DFT results

We ran MS2 on Na2AlGaSe4 in I-4 (remark: doubtful: it includes the strain energy of another functional's geometry) and found that its formation energy referenced to the I-42d phases of NaAlSe2 and NaGaSe2 is 0.358 meV atom⁻¹.